Simulation summary

compound; symmetry; theory; remark; result
monoclinic Co₄BaRa₃O₁₂; Cm; r2SCAN+U; the crystal is unstable; ΔE for O₂ release -2.24 eV per molecule
CuPO4; C2/c; vdW-DF3-opt2; the crystal is unstable; ΔE for O₂ release -0.69 eV per molecule
Ra2AgO3; Immm; DFT-r2SCAN; -; "ΔE for O₂ release 2.60 eV per molecule; first-stage gravimetric O₂ release capacity 2.6 %"
monoclinic Sr₂TlSbO₆; P2₁/c; DFT-r2SCAN; -; "ΔE for O₂ release 2.87 eV per molecule; first-stage gravimetric O₂ release capacity 2.7 %"
orthorhombic CrBaRbO₄; Ama2; a search for the first decomposition (r2SCAN+U), in part estimated by learned potentials; the crystal is unstable; ΔE for O₂ release 3.39 eV per molecule
monoclinic K₂BaO₄; C2/m; DFT-r2SCAN; the crystal is unstable; ΔE for O₂ release 1.22 eV per molecule
Ba2CrNbO6; Fm-3m; DFT-r2SCAN; -; "ΔE for O₂ release 9.29 eV per molecule; first-stage gravimetric O₂ release capacity 4.7 %"
monoclinic ordered SrHf₀.₅Zr₀.₅O₃; C2/m; DFT-r2SCAN; the crystal is unstable; ΔE for O₂ release 11.92 eV per molecule
hexagonal PtBaO₃; P6₃mc; DFT-r2SCAN; -; "ΔE for O₂ release 2.28 eV per molecule; first-stage gravimetric O₂ release capacity 3.2 %"
orthorhombic NiLiO₂; Pmmn; r2SCAN+U; the crystal is unstable; ΔE for O₂ release 2.01 eV per molecule
LiBa2PuO6; Fm-3m; DFT-r2SCAN; -; "ΔE for O₂ release 3.92 eV per molecule; first-stage gravimetric O₂ release capacity 1.3 %"
trigonal Bi₂BaO₆; P-31m; DFT-r2SCAN; -; "ΔE for O₂ release 0.30 eV per molecule; first-stage gravimetric O₂ release capacity 1.8 %"